Computed values

crystal & system & theory & remark & result \\
\hline
monolayer AlSe (GaSe type) on monolayer HfSe$_{2}$, parallel-stacked, AbC AbbA & stacking order: bottom → top, anions: uppercase, in-plane lattices: strained to match & HSE06 on r²SCAN+rVV10 geometries & not checked against measurements & calculated bandgap energy 1.3 eV \\
antipolar orthorhombic HfO$_{2}$ (space group Pbca) in which gadolinium substitutes for 6.25% of the cations and fluorine for 3.12% of the anions & cell and ions relaxed to zero stress, single Hf$_{30}$Gd$_{2}$O$_{62}$F$_{2}$ SQS cell & PBEsol & not checked against measurements; 4f levels left out & calculated bandgap energy (counting any defect levels) 4.2 eV \\